First-principles data

We ran rev-vdW-DF2 on PF3 adsorbed on Ni-terminated δ-Ni2Si(100) (axes b < a < c) precovered with 1.9 PF3 per nm² (surface cell area 1.05 nm²) and found that its nearest-neighbour P_ads–Ni_surf distance is 2.08 Å and its longest F-P bond length in the adsorbate is 1.58 Å.